First-principles data

| compound | symmetry | case | method | remark | result |
|---|---|---|---|---|---|
| a-InZnO (In:Zn = 1:3) | - | In atom (bonded to 5 O at 2.08 to 2.22 Å), sample 5, generated by quenching, no defect introduced | LAK on r2SCAN geometries | such values missed their lab check, which had only other elements; a learned potential made the glass | indium-115 quadrupolar coupling C_Q -151 MHz |
| 4H-CSi | P6_3mc | (O_C–Ti_Si) defect complex, 4H polytype, charge -1, spin 1/2, on the hexagonal site of C and the quasi-cubic site of Si, about Cs symmetry, nucleus: Si with 3 C at 1.88 to 1.93 Å and 1 Ti at 2.61 Å, 2.61 Å from the atom with the most spin | r2SCAN on HSE06 geometries | - | integrated spin magnetization in the atom's Voronoi volume 0.007 electrons |
| otherwise saturated H/Si(111) surface | - | reaction Br* + H* → HBr(g) (recombinative desorption) at two neighbouring top atoms (Si-Br and Si-H), simulation box cross-sectional area: 1.15 nm2 | RPBE//r2SCAN+rVV10 | not checked against measurements | reaction energy to the separated products 2.81 eV; reaction energy excluding product desorption 2.88 eV; desorption energy of the gaseous byproduct -0.07 eV |
| amorphous oxide with a metal composition of In:Ga:Zn = 1:3:6 | - | Zn atom (bonded to 4 O at 1.94 to 2.04 Å), sample 5, generated by quenching, no defect introduced | LAK on r2SCAN geometries | such values missed their lab check; a learned potential made the glass; the sign means little, as η is near 1 | ⁶⁷Zn NQCC (C_Q) -18.1 MHz |